Relaxed structures from a DFT study of the reaction In-O-H* + SiCl4 → In-O-SiCl3* + HCl (next cycle's ligand exchange; following O-H* + InMe3 → O-InMe2* + CH4 and then O-InMe2* + H2O → O-InMe(OH)* + CH4 and then O-InMe(OH)* + H2O → O-In(OH)2* + CH4; the grafted In is bonded to one O and one OH of the surface) on α-cristobalite SiO2(101) with 4.9 single silanols per nm²

They can include metastable forms, forms that only their symmetry keeps from distorting, and reference structures, such as a clean host or a free molecule. Many lattices were held, and may come from another functional. Learned potentials proposed many of the starting structures, and made any amorphous part.

A slab (4 Cl, 17 H, 1 In, 66 O and 33 Si atoms), relaxed in r2SCAN+rVV10 with the first 40 atoms held:
121
Lattice="12.8567 0 0 -2.0524 12.6918 0 0 0 27.5" pbc="T T F"
H 7.08 2.814 6
H 3.353 5.987 6
H -0.375 9.16 6
H 8.755 12.333 6
H 1.73 0.184 6.474
H 10.859 3.357 6.474
H 7.132 6.53 6.474
H 3.405 9.703 6.474
O 5.86 1.102 7.332
O 2.133 4.275 7.332
O 11.262 7.448 7.332
O 7.535 10.621 7.332
Si 6.589 2.542 7.355
Si 2.862 5.715 7.355
Si -0.866 8.888 7.355
Si 8.264 12.061 7.355
Si 2.254 0.294 7.843
O 9.266 0.518 7.774
Si 11.383 3.467 7.843
O 5.539 3.691 7.774
Si 7.656 6.64 7.843
O 1.812 6.864 7.774
Si 3.929 9.813 7.843
O 10.942 10.037 7.774
O 0 2.816 7.898
O 9.129 5.989 7.898
O 5.402 9.162 7.898
O 1.675 12.335 7.898
Si 5.232 0.017 8.345
O 2.383 1.84 8.29
Si 1.505 3.19 8.345
O 11.512 5.013 8.29
Si 10.634 6.363 8.345
O 7.785 8.186 8.29
Si 6.907 9.536 8.345
O 4.058 11.358 8.29
O 7.806 2.577 8.414
O 4.078 5.75 8.414
O 0.351 8.923 8.414
O 9.48 12.096 8.414
Si 9.109 1.724 8.848
Si 1.65 8.065 8.848
O 10.41 2.677 8.867
Si 5.375 4.894 8.856
O 6.682 5.845 8.865
O 2.955 9.021 8.866
Si 10.773 11.235 8.851
O -0.774 12.186 8.867
O 5.261 0.638 9.844
O 1.519 3.824 9.831
O 10.684 6.998 9.825
O 6.96 10.156 9.832
O 1.457 7.463 10.331
O 10.507 10.646 10.329
O 8.934 1.156 10.352
O 5.16 4.342 10.359
O 9.238 5.327 11.241
O 5.533 8.449 11.247
O 1.733 11.656 11.207
Si 4.576 0.367 11.283
O 0.159 2.124 11.284
Si 0.911 3.561 11.304
Si 10.043 6.734 11.276
Si 6.317 9.859 11.27
O 9.013 7.934 11.613
O 5.285 11.065 11.602
O 3.617 1.585 11.693
O -0.122 4.748 11.68
Si 11.074 10.802 11.838
Si 9.46 1.362 11.87
Si 5.687 4.512 11.882
Si 1.959 7.685 11.852
O -0.325 10.122 11.912
O 7.166 3.88 12.018
O 10.918 0.729 12.101
O 3.426 7.044 12.076
O 2.106 9.254 12.205
O -1.628 12.359 12.233
O 9.531 2.909 12.31
O 5.81 6.068 12.321
Si 1.174 10.584 12.309
O 5.753 0.305 12.426
Si 12.477 1.061 12.389
O 2.098 3.589 12.395
Si 8.69 4.288 12.36
O 11.19 6.72 12.409
Si 4.956 7.439 12.389
O 7.457 9.898 12.417
Si 5.097 12.245 12.669
O 8.398 0.542 12.797
Si 3.396 2.73 12.833
Si -0.318 5.905 12.808
O 0.923 6.941 12.834
Si 8.794 9.042 12.775
O 10.064 10.033 12.848
O 4.69 3.706 12.862
O 8.901 4.907 13.848
O 5.197 8.157 13.83
O 1.246 11.216 13.768
O -0.214 1.677 13.879
H 8.835 5.859 13.993
H 0.686 1.779 14.22
O 8.553 8.288 14.199
O 4.863 11.525 14.168
O 3.04 2.11 14.275
O -0.423 5.303 14.302
H 5.39 10.729 14.336
H 11.848 4.553 14.444
H 4.468 8.507 14.399
H 7.627 8.216 14.465
H 3.631 1.522 14.797
In 2.793 11.287 15.033
Cl 7.247 2.366 15.15
O 3.481 9.438 15.507
Cl 6.085 5.448 15.642
O 4.53 0.391 15.849
H 2.781 8.851 15.815
H 5.279 0.776 16.318
Si 6.958 3.845 16.502
Cl 8.72 4.372 17.329
Cl 5.723 3.119 17.941

A slab (4 Cl, 17 H, 1 In, 66 O and 33 Si atoms), relaxed in r2SCAN+rVV10 with the first 40 atoms held:
121
Lattice="12.8567 0 0 -2.0524 12.6918 0 0 0 27.5" pbc="T T F"
H 7.08 2.814 6
H 3.353 5.987 6
H -0.375 9.16 6
H 8.755 12.333 6
H 1.73 0.184 6.474
H 10.859 3.357 6.474
H 7.132 6.53 6.474
H 3.405 9.703 6.474
O 5.86 1.102 7.332
O 2.133 4.275 7.332
O 11.262 7.448 7.332
O 7.535 10.621 7.332
Si 6.589 2.542 7.355
Si 2.862 5.715 7.355
Si -0.866 8.888 7.355
Si 8.264 12.061 7.355
Si 2.254 0.294 7.843
O 9.266 0.518 7.774
Si 11.383 3.467 7.843
O 5.539 3.691 7.774
Si 7.656 6.64 7.843
O 1.812 6.864 7.774
Si 3.929 9.813 7.843
O 10.942 10.037 7.774
O 0 2.816 7.898
O 9.129 5.989 7.898
O 5.402 9.162 7.898
O 1.675 12.335 7.898
Si 5.232 0.017 8.345
O 2.383 1.84 8.29
Si 1.505 3.19 8.345
O 11.512 5.013 8.29
Si 10.634 6.363 8.345
O 7.785 8.186 8.29
Si 6.907 9.536 8.345
O 4.058 11.358 8.29
O 7.806 2.577 8.414
O 4.078 5.75 8.414
O 0.351 8.923 8.414
O 9.48 12.096 8.414
Si 9.11 1.722 8.846
Si 1.648 8.065 8.849
Si 10.776 11.237 8.848
O 10.409 2.679 8.866
Si 5.377 4.894 8.857
O 6.682 5.847 8.865
O 2.955 9.018 8.868
O -0.773 12.189 8.867
O 5.254 0.639 9.844
O 1.547 3.833 9.823
O 10.643 7.008 9.826
O 6.956 10.148 9.836
O 8.951 1.128 10.342
O 1.427 7.472 10.335
O 10.525 10.655 10.329
O 5.186 4.334 10.361
O 0.127 2.137 11.226
O 1.764 11.636 11.224
Si 4.579 0.363 11.286
Si 0.898 3.562 11.27
O 9.212 5.352 11.263
Si 10.001 6.766 11.285
O 5.513 8.472 11.273
Si 6.316 9.872 11.283
O -0.134 4.754 11.617
O 5.298 11.1 11.599
O 3.594 1.568 11.69
O 8.99 7.969 11.657
Si 11.088 10.836 11.835
Si 9.472 1.369 11.857
Si 5.679 4.519 11.896
Si 1.938 7.665 11.857
O -0.318 10.147 11.938
O 3.408 7.029 12.039
O 10.927 0.739 12.131
O 7.154 3.892 12.098
O 9.558 2.93 12.226
O 2.08 9.225 12.249
O -1.597 12.398 12.212
O 5.785 6.076 12.322
Si 1.188 10.582 12.334
O 5.76 0.333 12.425
Si 12.49 1.085 12.364
O 2.057 3.575 12.395
Si 8.691 4.289 12.374
O 11.183 6.757 12.388
Si 4.927 7.445 12.397
O 7.451 9.923 12.43
Si 5.108 12.276 12.669
O 8.399 0.588 12.801
Si 3.37 2.723 12.818
O 4.657 3.704 12.845
Si -0.364 5.887 12.754
O 0.912 6.881 12.835
Si 8.804 9.098 12.813
O 10.06 10.109 12.844
O -0.125 1.744 13.833
O 5.141 8.139 13.843
O 1.282 11.23 13.787
O 8.842 4.905 13.867
H 0.784 1.702 14.171
H 9.736 5.09 14.184
O -0.694 5.187 14.186
O 4.873 11.562 14.168
O 3.009 2.113 14.266
H -0.335 4.306 14.343
O 8.674 8.468 14.294
H 4.436 8.5 14.427
H 5.426 10.794 14.379
H 7.93 7.88 14.461
H 3.623 1.551 14.795
Cl 2.934 5.705 15.115
In 2.825 11.324 15.053
Cl 6.167 5.061 15.621
O 3.588 9.536 15.604
O 4.567 0.463 15.809
H 3.051 9.005 16.202
H 5.276 0.833 16.343
Si 4.359 5.284 16.484
Cl 3.867 3.584 17.464
Cl 4.438 6.821 17.81

A slab (17 H, 1 In, 66 O and 32 Si atoms), relaxed in r2SCAN+rVV10 with the first 40 atoms held:
116
Lattice="12.8567 0 0 -2.0524 12.6918 0 0 0 27.5" pbc="T T F"
H 7.08 2.814 6
H 3.353 5.987 6
H -0.375 9.16 6
H 8.755 12.333 6
H 1.73 0.184 6.474
H 10.859 3.357 6.474
H 7.132 6.53 6.474
H 3.405 9.703 6.474
O 5.86 1.102 7.332
O 2.133 4.275 7.332
O 11.262 7.448 7.332
O 7.535 10.621 7.332
Si 6.589 2.542 7.355
Si 2.862 5.715 7.355
Si -0.866 8.888 7.355
Si 8.264 12.061 7.355
Si 2.254 0.294 7.843
O 9.266 0.518 7.774
Si 11.383 3.467 7.843
O 5.539 3.691 7.774
Si 7.656 6.64 7.843
O 1.812 6.864 7.774
Si 3.929 9.813 7.843
O 10.942 10.037 7.774
O 0 2.816 7.898
O 9.129 5.989 7.898
O 5.402 9.162 7.898
O 1.675 12.335 7.898
Si 5.232 0.017 8.345
O 2.383 1.84 8.29
Si 1.505 3.19 8.345
O 11.512 5.013 8.29
Si 10.634 6.363 8.345
O 7.785 8.186 8.29
Si 6.907 9.536 8.345
O 4.058 11.358 8.29
O 7.806 2.577 8.414
O 4.078 5.75 8.414
O 0.351 8.923 8.414
O 9.48 12.096 8.414
Si 9.11 1.721 8.847
Si 1.647 8.064 8.85
Si 10.776 11.237 8.846
O 10.409 2.678 8.867
Si 5.377 4.896 8.861
O 6.683 5.846 8.865
O 2.955 9.017 8.868
O -0.773 12.188 8.867
O 5.257 0.63 9.848
O 1.546 3.828 9.825
O 10.641 7.008 9.826
O 6.976 10.146 9.834
O 8.942 1.134 10.346
O 1.419 7.47 10.333
O 10.519 10.655 10.325
O 5.181 4.366 10.376
O 0.111 2.138 11.224
O 5.516 8.454 11.234
O 1.736 11.643 11.223
Si 4.577 0.358 11.289
Si 0.893 3.557 11.271
O 9.217 5.337 11.257
Si 9.997 6.757 11.282
Si 6.317 9.857 11.268
O -0.134 4.755 11.615
O 5.294 11.083 11.564
O 3.614 1.581 11.689
O 8.979 7.955 11.654
Si 11.07 10.839 11.834
Si 9.449 1.361 11.867
Si 5.663 4.548 11.917
Si 1.919 7.667 11.858
O -0.338 10.146 11.945
O 3.391 7.031 12.045
O 10.91 0.743 12.137
O 7.138 3.923 12.114
O 2.062 9.229 12.241
O -1.613 12.4 12.211
O 9.522 2.919 12.257
Si 1.168 10.586 12.335
O 5.752 0.296 12.433
Si 12.473 1.088 12.363
O 2.046 3.56 12.401
Si 8.681 4.296 12.383
O 5.76 6.1 12.375
O 11.176 6.755 12.385
Si 4.905 7.474 12.385
O 7.432 9.895 12.436
Si 5.1 12.234 12.661
O 8.381 0.559 12.801
Si 3.369 2.725 12.823
Si -0.373 5.884 12.754
O 0.899 6.884 12.84
Si 8.796 9.083 12.81
O 10.033 10.116 12.836
O 4.64 3.728 12.861
O -0.138 1.749 13.831
O 5.076 8.284 13.78
O 1.267 11.228 13.79
O 8.846 4.941 13.864
O 4.883 11.456 14.132
H 0.769 1.696 14.171
H 9.748 5.084 14.181
O -0.715 5.176 14.18
H 5.346 10.603 14.221
O 3.017 2.096 14.264
H -0.364 4.291 14.328
O 8.696 8.449 14.292
H 8.073 7.73 14.432
H 4.363 8.478 14.428
H 3.652 1.547 14.781
In 2.835 11.307 15.031
O 3.463 9.481 15.636
O 4.657 0.468 15.76
H 2.78 8.976 16.089
H 5.41 0.826 16.239

A slab (3 Cl, 16 H, 1 In, 66 O and 33 Si atoms), relaxed in r2SCAN+rVV10 with the first 40 atoms held:
119
Lattice="12.8567 0 0 -2.0524 12.6918 0 0 0 27.5" pbc="T T F"
H 7.08 2.814 6
H 3.353 5.987 6
H -0.375 9.16 6
H 8.755 12.333 6
H 1.73 0.184 6.474
H 10.859 3.357 6.474
H 7.132 6.53 6.474
H 3.405 9.703 6.474
O 5.86 1.102 7.332
O 2.133 4.275 7.332
O 11.262 7.448 7.332
O 7.535 10.621 7.332
Si 6.589 2.542 7.355
Si 2.862 5.715 7.355
Si -0.866 8.888 7.355
Si 8.264 12.061 7.355
Si 2.254 0.294 7.843
O 9.266 0.518 7.774
Si 11.383 3.467 7.843
O 5.539 3.691 7.774
Si 7.656 6.64 7.843
O 1.812 6.864 7.774
Si 3.929 9.813 7.843
O 10.942 10.037 7.774
O 0 2.816 7.898
O 9.129 5.989 7.898
O 5.402 9.162 7.898
O 1.675 12.335 7.898
Si 5.232 0.017 8.345
O 2.383 1.84 8.29
Si 1.505 3.19 8.345
O 11.512 5.013 8.29
Si 10.634 6.363 8.345
O 7.785 8.186 8.29
Si 6.907 9.536 8.345
O 4.058 11.358 8.29
O 7.806 2.577 8.414
O 4.078 5.75 8.414
O 0.351 8.923 8.414
O 9.48 12.096 8.414
Si 1.646 8.064 8.848
Si 9.109 1.721 8.854
O 10.409 2.676 8.867
Si 5.378 4.897 8.86
O 6.683 5.848 8.865
O 2.954 9.016 8.867
Si 10.778 11.237 8.851
O -0.774 12.191 8.865
O 1.531 3.836 9.819
O 10.654 7.009 9.821
O 6.976 10.154 9.83
O 5.233 0.623 9.852
O 1.407 7.466 10.326
O 10.554 10.654 10.336
O 8.933 1.153 10.361
O 5.189 4.374 10.38
O 0.104 2.134 11.22
O 9.214 5.322 11.222
O 5.466 8.495 11.212
Si 4.556 0.382 11.301
Si 0.864 3.566 11.257
Si 9.988 6.748 11.262
Si 6.305 9.878 11.261
O 1.714 11.667 11.288
O -0.184 4.75 11.591
O 8.957 7.94 11.611
O 5.286 11.107 11.55
O 3.602 1.618 11.688
Si 9.425 1.366 11.893
Si 5.652 4.568 11.924
Si 1.907 7.66 11.852
Si 11.06 10.839 11.864
O 3.382 7.022 12.016
O -0.343 10.172 12.046
O 7.129 3.959 12.149
O 10.892 0.763 12.156
O 2.05 9.221 12.231
O -1.647 12.404 12.24
O 9.49 2.922 12.3
Si 4.888 7.488 12.345
O 5.744 0.334 12.432
Si 12.458 1.102 12.374
O 2.021 3.604 12.379
Si 8.679 4.317 12.383
O 5.754 6.125 12.376
O 11.149 6.757 12.385
O 7.416 9.886 12.429
Si 1.182 10.584 12.395
Si -0.399 5.877 12.738
Si 5.072 12.235 12.667
O 8.364 0.547 12.823
Si 3.339 2.769 12.815
O 0.881 6.862 12.816
Si 8.768 9.048 12.787
O 9.996 10.097 12.825
O 4.615 3.766 12.863
O 5.016 8.358 13.726
O -0.143 1.787 13.83
O 8.901 5.033 13.833
O 1.337 11.183 13.866
H 5.123 10.488 14.128
O 4.796 11.41 14.104
H 0.768 1.749 14.163
H 9.81 5.028 14.169
O -0.751 5.164 14.159
O 8.606 8.341 14.229
O 2.961 2.151 14.251
H -0.361 4.299 14.333
H 8.578 7.377 14.252
H 5.023 7.913 14.585
H 3.655 1.718 14.818
In 2.82 11.603 15.118
O 4.808 0.858 15.591
Cl 1.919 7.827 15.669
H 5.139 1.092 16.462
O 3.345 10.323 16.571
Cl 4.957 7.826 16.919
Si 3.145 8.805 16.968
Cl 2.414 8.612 18.847

A slab (3 Cl, 16 H, 1 In, 66 O and 33 Si atoms), relaxed in r2SCAN+rVV10 with the first 40 atoms held:
119
Lattice="12.8567 0 0 -2.0524 12.6918 0 0 0 27.5" pbc="T T F"
H 7.08 2.814 6
H 3.353 5.987 6
H -0.375 9.16 6
H 8.755 12.333 6
H 1.73 0.184 6.474
H 10.859 3.357 6.474
H 7.132 6.53 6.474
H 3.405 9.703 6.474
O 5.86 1.102 7.332
O 2.133 4.275 7.332
O 11.262 7.448 7.332
O 7.535 10.621 7.332
Si 6.589 2.542 7.355
Si 2.862 5.715 7.355
Si -0.866 8.888 7.355
Si 8.264 12.061 7.355
Si 2.254 0.294 7.843
O 9.266 0.518 7.774
Si 11.383 3.467 7.843
O 5.539 3.691 7.774
Si 7.656 6.64 7.843
O 1.812 6.864 7.774
Si 3.929 9.813 7.843
O 10.942 10.037 7.774
O 0 2.816 7.898
O 9.129 5.989 7.898
O 5.402 9.162 7.898
O 1.675 12.335 7.898
Si 5.232 0.017 8.345
O 2.383 1.84 8.29
Si 1.505 3.19 8.345
O 11.512 5.013 8.29
Si 10.634 6.363 8.345
O 7.785 8.186 8.29
Si 6.907 9.536 8.345
O 4.058 11.358 8.29
O 7.806 2.577 8.414
O 4.078 5.75 8.414
O 0.351 8.923 8.414
O 9.48 12.096 8.414
Si 9.111 1.723 8.848
O 10.409 2.679 8.866
Si 5.378 4.893 8.855
O 6.68 5.849 8.864
Si 1.648 8.063 8.852
O 2.954 9.019 8.866
Si 10.779 11.236 8.853
O -0.774 12.191 8.866
O 5.224 0.631 9.848
O 1.526 3.85 9.811
O 10.663 7.019 9.816
O 6.934 10.163 9.833
O 1.436 7.467 10.336
O 10.557 10.657 10.343
O 8.949 1.15 10.353
O 5.197 4.312 10.352
O 0.122 2.155 11.233
O 9.183 5.369 11.211
Si 4.544 0.412 11.298
Si 0.867 3.596 11.255
Si 9.983 6.777 11.253
O 5.447 8.534 11.266
Si 6.27 9.923 11.278
O 1.712 11.691 11.309
O -0.184 4.779 11.584
O 8.968 7.987 11.587
O 5.28 11.168 11.6
O 3.579 1.644 11.673
Si 9.457 1.402 11.872
Si 5.677 4.539 11.885
Si 1.923 7.674 11.867
Si 11.066 10.847 11.871
O 7.151 3.924 12.134
O 3.394 7.043 12.074
O -0.338 10.182 12.06
O 10.911 0.78 12.159
O 9.551 2.966 12.238
O 5.803 6.11 12.239
O 2.057 9.238 12.23
O -1.64 12.412 12.242
O 5.734 0.4 12.424
Si 12.477 1.118 12.383
O 2.035 3.659 12.364
Si 8.692 4.33 12.36
O 11.136 6.777 12.387
Si 4.921 7.458 12.372
O 7.411 9.945 12.424
Si 1.189 10.597 12.408
Si -0.402 5.903 12.735
Si 5.073 12.333 12.683
O 8.379 0.631 12.817
Si 3.337 2.801 12.802
O 0.876 6.89 12.823
Si 8.748 9.085 12.761
O 10.003 10.1 12.84
O 4.635 3.772 12.851
O -0.121 1.794 13.84
O 8.928 5.02 13.819
O 5.051 8.109 13.853
O 1.342 11.179 13.885
O -0.767 5.182 14.15
H 0.798 1.781 14.159
O 2.932 2.19 14.233
H 9.838 4.976 14.152
O 8.436 8.347 14.174
O 4.791 11.649 14.177
H -0.347 4.335 14.341
H 8.753 7.442 14.287
H 5.925 8.123 14.263
H 5.449 11.06 14.593
H 3.593 1.763 14.841
In 2.788 11.647 15.155
O 4.599 0.861 15.725
Cl 6.4 9.965 16.355
H 5.152 1.147 16.457
O 3.402 10.29 16.513
Si 4.676 10.311 17.448
Cl 4.931 12.156 18.302
Cl 4.584 8.911 18.897

A slab (3 Cl, 16 H, 1 In, 66 O and 33 Si atoms), relaxed in r2SCAN+rVV10 with the first 40 atoms held:
119
Lattice="12.8567 0 0 -2.0524 12.6918 0 0 0 27.5" pbc="T T F"
H 7.08 2.814 6
H 3.353 5.987 6
H -0.375 9.16 6
H 8.755 12.333 6
H 1.73 0.184 6.474
H 10.859 3.357 6.474
H 7.132 6.53 6.474
H 3.405 9.703 6.474
O 5.86 1.102 7.332
O 2.133 4.275 7.332
O 11.262 7.448 7.332
O 7.535 10.621 7.332
Si 6.589 2.542 7.355
Si 2.862 5.715 7.355
Si -0.866 8.888 7.355
Si 8.264 12.061 7.355
Si 2.254 0.294 7.843
O 9.266 0.518 7.774
Si 11.383 3.467 7.843
O 5.539 3.691 7.774
Si 7.656 6.64 7.843
O 1.812 6.864 7.774
Si 3.929 9.813 7.843
O 10.942 10.037 7.774
O 0 2.816 7.898
O 9.129 5.989 7.898
O 5.402 9.162 7.898
O 1.675 12.335 7.898
Si 5.232 0.017 8.345
O 2.383 1.84 8.29
Si 1.505 3.19 8.345
O 11.512 5.013 8.29
Si 10.634 6.363 8.345
O 7.785 8.186 8.29
Si 6.907 9.536 8.345
O 4.058 11.358 8.29
O 7.806 2.577 8.414
O 4.078 5.75 8.414
O 0.351 8.923 8.414
O 9.48 12.096 8.414
Si 1.644 8.063 8.849
Si 9.11 1.721 8.852
O 10.409 2.677 8.867
Si 5.377 4.895 8.859
O 6.682 5.848 8.865
O 2.954 9.014 8.868
Si 10.779 11.237 8.851
O -0.773 12.191 8.865
O 1.536 3.843 9.815
O 10.658 7.013 9.819
O 6.97 10.149 9.835
O 5.235 0.623 9.852
O 1.395 7.464 10.326
O 10.556 10.656 10.337
O 8.94 1.153 10.359
O 5.191 4.357 10.373
O 0.128 2.132 11.217
O 9.225 5.326 11.22
O 5.475 8.49 11.226
Si 4.569 0.375 11.305
Si 0.878 3.568 11.256
Si 10.001 6.751 11.263
Si 6.312 9.875 11.273
O 1.741 11.652 11.294
O -0.173 4.747 11.596
O 8.97 7.941 11.618
O 5.298 11.105 11.579
O 3.602 1.601 11.697
Si 1.909 7.646 11.847
Si 9.447 1.371 11.884
Si 5.665 4.546 11.914
Si 11.073 10.838 11.862
O 3.384 6.998 11.984
O -0.33 10.167 12.031
O 10.913 0.763 12.143
O 7.146 3.943 12.13
O 2.059 9.203 12.236
O -1.628 12.402 12.24
O 9.518 2.928 12.288
Si 4.887 7.462 12.333
O 5.761 0.345 12.429
Si 12.478 1.101 12.371
O 2.044 3.611 12.369
Si 8.693 4.314 12.375
O 5.761 6.104 12.358
O 11.166 6.758 12.383
O 7.428 9.88 12.438
Si 1.195 10.57 12.394
Si -0.389 5.871 12.745
Si 5.09 12.253 12.676
O 8.387 0.56 12.821
Si 3.348 2.761 12.816
O 0.898 6.851 12.83
Si 8.785 9.05 12.794
O 10.011 10.1 12.828
O 4.638 3.742 12.863
O 4.99 8.311 13.724
O -0.129 1.788 13.825
O 8.899 5.025 13.828
O 1.34 11.162 13.868
O 4.817 11.482 14.14
H 0.781 1.755 14.163
H 9.806 5.028 14.17
O -0.754 5.153 14.16
O 8.638 8.342 14.238
O 2.951 2.158 14.253
H -0.377 4.281 14.328
H 8.568 7.38 14.256
H 5.254 10.62 14.27
H 4.902 7.875 14.577
H 3.621 1.711 14.835
In 2.81 11.575 15.133
O 4.686 0.804 15.666
H 5.227 1.072 16.415
O 3.349 10.109 16.409
Cl 6.259 9.4 16.574
Si 4.552 10.123 17.443
Cl 4.966 12.045 18.035
Cl 4.149 9.005 19.078

A slab (3 Cl, 16 H, 1 In, 66 O and 33 Si atoms), relaxed in r2SCAN+rVV10 with the first 40 atoms held:
119
Lattice="12.8567 0 0 -2.0524 12.6918 0 0 0 27.5" pbc="T T F"
H 7.08 2.814 6
H 3.353 5.987 6
H -0.375 9.16 6
H 8.755 12.333 6
H 1.73 0.184 6.474
H 10.859 3.357 6.474
H 7.132 6.53 6.474
H 3.405 9.703 6.474
O 5.86 1.102 7.332
O 2.133 4.275 7.332
O 11.262 7.448 7.332
O 7.535 10.621 7.332
Si 6.589 2.542 7.355
Si 2.862 5.715 7.355
Si -0.866 8.888 7.355
Si 8.264 12.061 7.355
Si 2.254 0.294 7.843
O 9.266 0.518 7.774
Si 11.383 3.467 7.843
O 5.539 3.691 7.774
Si 7.656 6.64 7.843
O 1.812 6.864 7.774
Si 3.929 9.813 7.843
O 10.942 10.037 7.774
O 0 2.816 7.898
O 9.129 5.989 7.898
O 5.402 9.162 7.898
O 1.675 12.335 7.898
Si 5.232 0.017 8.345
O 2.383 1.84 8.29
Si 1.505 3.19 8.345
O 11.512 5.013 8.29
Si 10.634 6.363 8.345
O 7.785 8.186 8.29
Si 6.907 9.536 8.345
O 4.058 11.358 8.29
O 7.806 2.577 8.414
O 4.078 5.75 8.414
O 0.351 8.923 8.414
O 9.48 12.096 8.414
Si 9.111 1.722 8.85
Si 1.645 8.063 8.848
O 10.409 2.678 8.867
Si 5.377 4.893 8.856
O 6.68 5.848 8.867
O 2.955 9.015 8.869
Si 10.78 11.237 8.85
O -0.773 12.192 8.866
O 5.241 0.629 9.85
O 1.539 3.854 9.808
O 10.655 7.014 9.82
O 6.951 10.149 9.84
O 1.393 7.464 10.324
O 10.568 10.656 10.338
O 8.952 1.146 10.355
O 5.187 4.323 10.357
O 0.143 2.138 11.209
O 9.219 5.345 11.236
Si 4.582 0.374 11.303
Si 0.888 3.576 11.251
Si 10.008 6.761 11.272
O 5.491 8.494 11.266
Si 6.32 9.882 11.296
O 1.777 11.638 11.291
O -0.166 4.748 11.6
O 8.989 7.96 11.635
O 5.312 11.112 11.63
O 3.597 1.583 11.7
Si 1.928 7.633 11.84
Si 9.477 1.38 11.871
Si 5.679 4.513 11.891
Si -1.752 10.847 11.856
O 3.399 6.972 11.953
O -0.301 10.169 12.021
O 10.938 0.761 12.135
O 7.158 3.902 12.099
O 2.084 9.188 12.239
O -1.592 12.412 12.226
O 9.556 2.94 12.257
O 5.784 6.074 12.307
Si 4.9 7.428 12.333
O 5.773 0.36 12.43
Si 12.502 1.105 12.363
O 2.062 3.622 12.354
Si 8.695 4.304 12.367
O 11.181 6.762 12.383
O 7.456 9.899 12.442
Si 1.226 10.558 12.389
Si -0.376 5.874 12.749
Si 5.111 12.29 12.695
O 8.416 0.588 12.822
Si 3.352 2.757 12.809
O 0.917 6.846 12.83
Si 8.818 9.078 12.803
O 10.046 10.123 12.834
O 4.656 3.718 12.855
O -0.105 1.788 13.819
O 8.859 4.978 13.84
O 4.999 8.186 13.766
O 1.367 11.152 13.864
H 0.81 1.771 14.147
O 2.935 2.17 14.247
H 9.763 5.051 14.177
O -0.735 5.162 14.167
O 4.826 11.616 14.201
H -0.37 4.283 14.327
H 8.366 7.514 14.331
O 8.721 8.407 14.268
H 4.751 7.713 14.571
H 5.451 10.969 14.579
H 3.596 1.728 14.846
In 2.815 11.619 15.13
O 4.621 0.829 15.709
H 5.181 1.147 16.421
Cl 6.279 9.812 16.424
O 3.3 10.282 16.548
Cl 4.081 7.391 16.791
Si 4.416 9.377 17.187
Cl 4.511 9.58 19.198

A slab (3 Cl, 16 H, 1 In, 66 O and 33 Si atoms), relaxed in r2SCAN+rVV10 with the first 40 atoms held:
119
Lattice="12.8567 0 0 -2.0524 12.6918 0 0 0 27.5" pbc="T T F"
H 7.08 2.814 6
H 3.353 5.987 6
H -0.375 9.16 6
H 8.755 12.333 6
H 1.73 0.184 6.474
H 10.859 3.357 6.474
H 7.132 6.53 6.474
H 3.405 9.703 6.474
O 5.86 1.102 7.332
O 2.133 4.275 7.332
O 11.262 7.448 7.332
O 7.535 10.621 7.332
Si 6.589 2.542 7.355
Si 2.862 5.715 7.355
Si -0.866 8.888 7.355
Si 8.264 12.061 7.355
Si 2.254 0.294 7.843
O 9.266 0.518 7.774
Si 11.383 3.467 7.843
O 5.539 3.691 7.774
Si 7.656 6.64 7.843
O 1.812 6.864 7.774
Si 3.929 9.813 7.843
O 10.942 10.037 7.774
O 0 2.816 7.898
O 9.129 5.989 7.898
O 5.402 9.162 7.898
O 1.675 12.335 7.898
Si 5.232 0.017 8.345
O 2.383 1.84 8.29
Si 1.505 3.19 8.345
O 11.512 5.013 8.29
Si 10.634 6.363 8.345
O 7.785 8.186 8.29
Si 6.907 9.536 8.345
O 4.058 11.358 8.29
O 7.806 2.577 8.414
O 4.078 5.75 8.414
O 0.351 8.923 8.414
O 9.48 12.096 8.414
Si 9.109 1.721 8.849
Si 10.776 11.238 8.847
O 10.409 2.677 8.867
Si 5.377 4.895 8.857
O 6.683 5.846 8.865
Si 1.647 8.064 8.851
O 2.954 9.017 8.868
O -0.773 12.189 8.867
O 5.263 0.638 9.843
O 1.545 3.825 9.826
O 10.645 7.004 9.826
O 6.959 10.152 9.834
O 8.938 1.136 10.349
O 1.426 7.476 10.338
O 10.528 10.658 10.329
O 5.177 4.347 10.365
O 0.11 2.134 11.229
O 5.528 8.443 11.235
O 1.753 11.63 11.198
Si 4.578 0.354 11.277
Si 0.89 3.553 11.272
O 9.234 5.323 11.257
Si 10.006 6.748 11.284
Si 6.316 9.854 11.276
O -0.134 4.751 11.618
O 5.282 11.066 11.6
O 3.596 1.565 11.67
O 8.982 7.942 11.652
Si 11.077 10.838 11.839
Si 9.446 1.35 11.872
Si 5.673 4.525 11.9
Si 1.932 7.662 11.864
O 3.404 7.027 12.046
O -0.325 10.156 11.955
O 10.908 0.729 12.13
O 7.149 3.901 12.086
O -1.612 12.399 12.225
O 9.529 2.906 12.271
O 5.773 6.075 12.349
O 2.07 9.224 12.259
Si 1.186 10.587 12.323
O 5.746 0.312 12.425
Si 12.468 1.084 12.366
O 2.048 3.557 12.399
Si 8.686 4.284 12.379
O 11.185 6.755 12.387
Si 4.924 7.453 12.382
O 7.448 9.898 12.426
Si 5.082 12.236 12.677
O 8.381 0.542 12.806
Si 3.372 2.717 12.798
O 4.652 3.702 12.845
Si -0.365 5.881 12.758
O 0.909 6.877 12.842
Si 8.802 9.075 12.806
O 10.045 10.103 12.836
O -0.157 1.751 13.835
O 5.126 8.233 13.783
O 1.312 11.266 13.764
O 8.827 4.939 13.857
H 0.742 1.684 14.19
O 3.021 2.08 14.244
H 9.722 5.082 14.193
O -0.704 5.172 14.183
O 4.821 11.49 14.16
H -0.374 4.276 14.321
O 8.696 8.436 14.284
H 5.368 10.705 14.333
H 8.094 7.695 14.405
H 4.438 8.417 14.461
H 3.647 1.513 14.723
In 2.807 11.152 15.074
O 3.576 9.379 15.627
O 4.645 0.29 15.976
H 3.105 8.968 16.359
Si 4.026 0.3 17.445
Cl 2.465 1.568 17.628
Cl 1.279 11.058 17.774
Cl 5.387 0.71 18.883
